First-principles data

delta′-niobium(III) nitride (space group P6₃/mmc, no. 194), substitutional sulfur impurity at the nitrogen site, 1 of 18 replaced | PW91 | DOS near E_F (about ±0.4 eV) 0.235 states/eV per atom
TaSi (space group Cmmm) | PW91 | DOS near E_F (about ±0.4 eV) 0.431 states/eV per atom
GeSiSn₂ (space group P3m1, no. 156), substitutional arsenic impurity at the silicon site (next to 4 Sn), 1 of 8 replaced | DFT-r2SCAN | DOS near E_F (about ±0.4 eV) 0.181 states/eV per atom
GeSe₄Sn₃Te₄, sheet | DFT (LDA) | DOS near E_F (about ±0.4 eV) 0.422 states/eV per atom